formula	space group	system	functional	remark	result
Al14CaCdSr4	I-42m	-	SevenNet-0 (machine-learned potential)	-	bulk modulus 46 GPa
Ba2BiO6Sc	Fm-3m	neutral interstitial O (O_i), 30-atom cell	MS-B86bl	-	calculated widest gap near the Fermi level 2.276 eV; calculated gap between filled and empty levels 2.276 eV
(100) MgO2Sn surface	Ama2	14.5 Å film	r2SCAN+rVV10	-	calculated smallest direct gap 2.495 eV
(110) SnZr2 surface	I4/mmm	13.1 Å film	DFT-PBEsol	-	density of states within about 0.2 eV of the Fermi level 1.223 states/eV per atom
BaNb7O9	P4/mmm	-	PBEsol+DMFT	-	largest lasting moment of a d shell in the paramagnet 0.114 μB; largest instantaneous moment of a d shell 1.578 μB
(010) Ga2MnO4 surface	C2/m	4.5 Å film	hybrid DFT (HSE06)	not the ground state	net moment 0.71 μB per atom
SrAuZn11	P-1	neutral Zn vacancy (next to 10 Zn), 26-atom cell, from the pure elements	DFT-PBEsol	-	defect formation energy 0.81 eV
(001) Cr2HfN5Zr2 surface	C2/m	9.8 Å film	DFT (r2SCAN)	-	density of states within about 0.2 eV of the Fermi level 0.260 states/eV per atom; spin polarisation near the Fermi level 3.44 %